GGA-PBEsol gives Pb₃NBi [Pm3̄m] (remark: doubtful) an electronic density of states near the Fermi level (within about 0.2 eV) of 0.477 states/eV per atom.
DFT-LDA gives C15 Zn₂Zr [Fd3̄m] an electronic density of states near the Fermi level (within about 0.2 eV) of 1.169 states/eV per atom.
GGA-PBE predicts that a two-dimensional structure of SnZrSe₂Te₂ (in-plane εxx = εyy = +3%) has an electronic density of states near the Fermi level (within about 0.2 eV) of 0.289 states/eV per atom, a total energy per atom referenced to zero strain of 14.71 meV per atom and an average in-plane stress (tensile positive) of 1.542 N/m.
GGA-PBE predicts that AgLi [P3m1] (+3% [112̄0] uniaxial strain) has an electronic density of states near the Fermi level (within about 0.2 eV) of 0.342 states/eV per atom and an average band velocity magnitude at EF of 9.478 10⁵ m/s.
r2SCAN+D3(BJ) predicts that AlGa₃N₃P [P3m1] (+0.75% biaxial strain parallel to (0001)) has an electronic density of states near the Fermi level (within about 0.2 eV) of 0.054 states/eV per atom.
r²SCAN gives NbW₂ZrC₄ [Pmm2] (under 5 GPa) an electronic density of states near the Fermi level (within about 0.2 eV) of 0.532 states/eV per atom.
GGA-PBE gives PtGeNi₂Si₄ [Pm] (cell parameters taken from PtPdNi₂Si₄) an electronic density of states near the Fermi level (within about 0.2 eV) of 0.442 states/eV per atom.
r2SCAN+SOC gives PtRu [P6̄m2] (-1.5% biaxial strain parallel to (112̄0)) an electronic density of states near the Fermi level (within about 0.2 eV) of 1.226 states/eV per atom and an average band velocity magnitude at EF of 3.673 10⁵ m/s.
PW91 predicts that Al₄PtVTi₂ [Pmmm] (under 4 GPa) has an electronic density of states near the Fermi level (within about 0.2 eV) of 0.627 states/eV per atom, a spin polarization near EF of 48.98 % and a max. atomic spin moment ms of 0.984 μ_B.
GGA-PBEsol predicts that 1T-rhodium ditelluride has an electronic density of states near the Fermi level (within about 0.2 eV) of 0.532 states/eV per atom and an average band velocity magnitude at EF of 6.479 10⁵ m/s.
GGA-PBE predicts that NiAs-type BiPd (cell parameters taken from PdTe) has an electronic density of states near the Fermi level (within about 0.2 eV) of 0.429 states/eV per atom and an average band velocity magnitude at EF of 8.995 10⁵ m/s.
GFN1-xTB (tight binding) gives anti-CdI2-type dititanium monoxide [P3̄m1] an electronic density of states near the Fermi level (within about 0.2 eV) of 2.047 states/eV per atom and an average band velocity magnitude at EF of 0.810 10⁵ m/s.
optB88-vdW predicts that AlLaSi [I4₁md] (cell parameters taken from LaAlGe) (remark: doubtful) has an electronic density of states near the Fermi level (within about 0.2 eV) of 0.240 states/eV per atom.
GGA-PBEsol predicts that RuIr [R-3m] (+2.4% shear strain between [0001] and [1-100]) has an electronic density of states near the Fermi level (within about 0.2 eV) of 0.894 states/eV per atom, an average band velocity magnitude at EF of 7.016 10⁵ m/s, a total energy per atom referenced to zero strain of 5.629 meV per atom and a shear component of the stress tensor of 5.439 GPa.
PBE+D3 predicts that copper monoxide [P4₂/mmc] (+0.8% biaxial strain parallel to (001)) has an electronic density of states near the Fermi level (within about 0.2 eV) of 0.548 states/eV per atom and an average band velocity magnitude at EF of 3.019 10⁵ m/s.
DFT-LDA gives PdPt2Ni [Pmmm] an electronic density of states near the Fermi level (within about 0.2 eV) of 1.834 states/eV per atom, an average band velocity magnitude at EF of 2.678 10⁵ m/s, a spin polarization near EF of -6.73 % and a max. atomic spin moment ms of 0.148 μ_B.
r²SCAN predicts that tetragonal moly disilicide (+1.5% biaxial strain parallel to (110)) has an electronic density of states near the Fermi level (within about 0.2 eV) of 0.075 states/eV per atom.
GGA-PBEsol predicts that breithauptite (nickel monoantimonide) has an electronic density of states near the Fermi level (within about 0.2 eV) of 0.517 states/eV per atom, an average band velocity magnitude at EF of 6.580 10⁵ m/s, an isotropically averaged Drude plasma energy of 6.381 eV, an in-plane Drude plasma frequency of 6.564 eV, a Drude plasma energy ħω_p along the c axis of 5.999 eV and a ⟨ρλ⟩ (orientational average) of 9.697 10⁻¹⁶ Ω m².
DFT-LDA gives Pb₃Sn₂Si₃ [Pm] an electronic density of states near the Fermi level (within about 0.2 eV) of 0.339 states/eV per atom.
r²SCAN gives CrB-type calcium monosilicide (under 4 GPa) an electronic density of states near the Fermi level (within about 0.2 eV) of 0.377 states/eV per atom.
GGA-PBE gives MoReS₂Se₂ [P6̄m2] an electronic density of states near the Fermi level (within about 0.2 eV) of 0.462 states/eV per atom, a spin polarization near EF of 12.08 % and a max. atomic spin moment ms of 0.360 μ_B.
GGA-PBE gives PtPdSi₂ [P2₁/m] (cell parameters taken from PdNiSi₂) an electronic density of states near the Fermi level (within about 0.2 eV) of 0.265 states/eV per atom.
SCAN predicts that Al₃IrRu₄NbTi [Amm2] (-2.25% biaxial strain parallel to (100)) (remark: doubtful) has an electronic density of states near the Fermi level (within about 0.2 eV) of 0.360 states/eV per atom.
GGA-PBE predicts that Hf₄CO₃ [Pmmm] (cell parameters taken from Hf₄CN₃) has an electronic density of states near the Fermi level (within about 0.2 eV) of 0.424 states/eV per atom.
GGA-PBEsol gives Nb₃TaSi₃Ge [Pm] (+2.4% [001] uniaxial strain) an electronic density of states near the Fermi level (within about 0.2 eV) of 0.501 states/eV per atom, a total energy per atom referenced to zero strain of 3.404 meV per atom and a uniaxial stress (tension positive) of 1.366 GPa.
PBE+D2 predicts that Sn₃CdSe₄ [P4mm] (remark: doubtful) has an electronic density of states near the Fermi level (within about 0.2 eV) of 0.229 states/eV per atom.
r²SCAN predicts that Sn₂Ag₃Ni₃ [Pm] has an electronic density of states near the Fermi level (within about 0.2 eV) of 0.499 states/eV per atom.
GGA-PBE gives Ga₂NiPt [P4/mmm] an electronic density of states near the Fermi level (within about 0.2 eV) of 0.452 states/eV per atom.
rSCAN gives yttrium dicarbide [P6/mmm] (cell parameters taken from YB₂) an electronic density of states near the Fermi level (within about 0.2 eV) of 0.416 states/eV per atom.
r²SCAN predicts that BiPbLi [F4̄3m] has an electronic density of states near the Fermi level (within about 0.2 eV) of 0.200 states/eV per atom and an average band velocity magnitude at EF of 4.652 10⁵ m/s.
GGA-PBEsol predicts that B2 RuSc [Pm3̄m] (under 8 GPa) has an electronic density of states near the Fermi level (within about 0.2 eV) of 0.859 states/eV per atom, an average band velocity magnitude at EF of 5.443 10⁵ m/s and a m.p. of 2270 K. As measured, RuSc (CsCl type, Pm-3m) at ambient pressure has a melting point of 2210 °C.
GGA-PBEsol predicts that ZnMn [Pm3̄m] has an electronic density of states near the Fermi level (within about 0.2 eV) of 0.511 states/eV per atom, an average band velocity magnitude at EF of 3.078 10⁵ m/s, a spin polarization near EF of -49.76 % and a max. atomic spin moment ms of 2.798 μ_B. Measurements on Mn0.50Zn0.50 (alloy, β1, CsCl type, Pm-3m) find an ordered moment of 3.4 μB (for Mn, canted, total Mn moment, neutron diffraction).